r²SCAN run on MnCr2TaO8 (010) surface [No. 65], 9.6 Å thick (remark: not the ground state) finished: electronic DOS in a window of about ±0.2 eV centered on the Fermi energy = 0.316 states/eV per atom, spin polarisation in the vicinity of the Fermi level = 100 %, maximum atom-resolved spin moment = 2.878 μB
r²SCAN run on La4Ga2Al (10-11) surface [No. 166], 4.4 Å thick finished: electronic DOS in a window of about ±0.2 eV centered on the Fermi energy = 1.167 states/eV per atom
HISS+SOC run on PdAu4Al (010) surface [No. 38], 6.0 Å thick (remark: doubtful) finished: electronic DOS in a window of about ±0.2 eV centered on the Fermi energy = 0.204 states/eV per atom
GAM run on TiNi3Zn2 [No. 123] finished: electronic DOS in a window of about ±0.2 eV centered on the Fermi energy = 0.717 states/eV per atom